Formula & Symmetry & System & Functional & Result \\
\hline
Ba$_{2}$NbSbO$_{6}$ & No. 59 & 121Sb Mössbauer spectrum & r2SCAN meta-GGA & δ(Sb) relative to InSb -4.99 mm/s; signed quadrupole coupling constant (QCC) of Sb 13.24 mm/s; electric field gradient (EFG) V$_{zz}$ at antimony nuclei -30.2 ×10²¹ V/m²; Sb quadrupolar asymmetry parameter η$_{Q}$ 0.54 \\
InSb2O4Cl & P4/mmm & 121Sb Mössbauer spectrum & r2SCAN meta-GGA & δ(Sb) relative to InSb -6.39 mm/s; signed quadrupole coupling constant (QCC) of Sb 8.95 mm/s; electric field gradient (EFG) V$_{zz}$ at antimony nuclei -20.4 ×10²¹ V/m²; Sb quadrupolar asymmetry parameter η$_{Q}$ 0.00 \\
Y$_{6}$Sb$_{2}$Te$_{3}$Se & No. 12 & 121Sb Mössbauer spectrum & r2SCAN+rVV10 & δ(Sb) relative to InSb 1.72 mm/s; signed quadrupole coupling constant (QCC) of Sb 0.63 mm/s; electric field gradient (EFG) V$_{zz}$ at antimony nuclei 1.45 ×10²¹ V/m²; Sb quadrupolar asymmetry parameter η$_{Q}$ 0.99 \\
V$_{6}$GaSb & No. 200 & 121Sb Mössbauer spectrum & r2SCAN meta-GGA & δ(Sb) relative to InSb 3.38 mm/s; signed quadrupole coupling constant (QCC) of Sb -0.24 mm/s; electric field gradient (EFG) V$_{zz}$ at antimony nuclei 0.54 ×10²¹ V/m²; Sb quadrupolar asymmetry parameter η$_{Q}$ 0.27 \\
NiAs-type CrSb & - & 121Sb Mössbauer spectrum & r2SCAN meta-GGA & δ(Sb) relative to InSb 0.84 mm/s; signed quadrupole coupling constant (QCC) of Sb -3.12 mm/s; electric field gradient (EFG) V$_{zz}$ at antimony nuclei 7.11 ×10²¹ V/m²; Sb quadrupolar asymmetry parameter η$_{Q}$ 0.01 \\
Sc$_{4}$SbTe$_{3}$ & No. 139 & 121Sb Mössbauer spectrum & r2SCAN+rVV10 & δ(Sb) relative to InSb 1.69 mm/s; signed quadrupole coupling constant (QCC) of Sb 2.01 mm/s; electric field gradient (EFG) V$_{zz}$ at antimony nuclei -4.59 ×10²¹ V/m²; Sb quadrupolar asymmetry parameter η$_{Q}$ 0.00 \\
Cs2TiSb2 & Ibam & 121Sb Mössbauer spectrum & r2SCAN+rVV10 & δ(Sb) relative to InSb 0.63 mm/s; signed quadrupole coupling constant (QCC) of Sb -6.23 mm/s; electric field gradient (EFG) V$_{zz}$ at antimony nuclei 14.2 ×10²¹ V/m²; Sb quadrupolar asymmetry parameter η$_{Q}$ 0.31 \\
cubic Na3Sb & Fm-3m & 121Sb Mössbauer spectrum & r2SCAN+rVV10 & δ(Sb) relative to InSb 1.20 mm/s; signed quadrupole coupling constant (QCC) of Sb 0.00 mm/s \\
Rb$_{2}$LiYSb$_{2}$ & No. 72 & 121Sb Mössbauer spectrum & r2SCAN+rVV10 & δ(Sb) relative to InSb 1.24 mm/s; signed quadrupole coupling constant (QCC) of Sb -4.94 mm/s; electric field gradient (EFG) V$_{zz}$ at antimony nuclei 11.3 ×10²¹ V/m²; Sb quadrupolar asymmetry parameter η$_{Q}$ 0.26 \\
Y$_{4}$SbP$_{2}$ & No. 63 & 121Sb Mössbauer spectrum & r2SCAN+rVV10 & δ(Sb) relative to InSb 1.56 mm/s; signed quadrupole coupling constant (QCC) of Sb 5.18 mm/s; electric field gradient (EFG) V$_{zz}$ at antimony nuclei -11.8 ×10²¹ V/m²; Sb quadrupolar asymmetry parameter η$_{Q}$ 0.80 \\
GaHfSbO$_{6}$ & No. 102 & 121Sb Mössbauer spectrum & r2SCAN meta-GGA & δ(Sb) relative to InSb 8.40 mm/s; signed quadrupole coupling constant (QCC) of Sb 1.79 mm/s; electric field gradient (EFG) V$_{zz}$ at antimony nuclei -4.08 ×10²¹ V/m²; Sb quadrupolar asymmetry parameter η$_{Q}$ 0.24 \\
Pt$_{3}$Sb$_{2}$ & No. 164 & 121Sb Mössbauer spectrum & r2SCAN meta-GGA & δ(Sb) relative to InSb -0.36 mm/s; signed quadrupole coupling constant (QCC) of Sb -7.00 mm/s; electric field gradient (EFG) V$_{zz}$ at antimony nuclei 16.0 ×10²¹ V/m²; Sb quadrupolar asymmetry parameter η$_{Q}$ 0.00 \\